DFT results

formula; space group; case; method; remark; result
monoclinic hafnium oxide; P21/c; Ta-Y pair (Ta(Hf)–Y(Hf)), charge +1, spin 1/2, about C1 symmetry, nucleus: Hf with 7 O at 2.06 to 2.18 Å, 2.15 Å from the atom with the most spin; PBEsol on HSE06 geometries; the isotropic part lacks core polarization; "isotropic hyperfine coupling constant of ¹⁷⁷Hf -12.3 MHz; ¹⁷⁷Hf anisotropic hyperfine parameter b (A∥ = a + 2b) 0.34 MHz"
low-density a-InGaZnO4 (ρ = 5.24 g/cm³); -; "Zn atom (bonded to 3 O; to 4 O without the defect; 1.80 Å from the defect) at an O vacancy with one H 2.5 Å away (charge -1; as H on metal; the missing O was bonded to 2 In and 2 Zn; the metals nearest to the vacant site are In at 1.7 Å, Zn at 1.8 Å, In at 2.1 Å, Zn at 2.3 Å and Ga at 3.4 Å)"; HSE06 on r2SCAN geometries; "such values missed their lab check; a learned potential made the glass; it may ionize in a larger cell; metals trap two of the electrons, and in HSE06 such forms are almost never as stable as charge +1; the sign means little, as η is near 1"; ⁶⁷Zn quadrupole coupling constant (C_Q) 27.0 MHz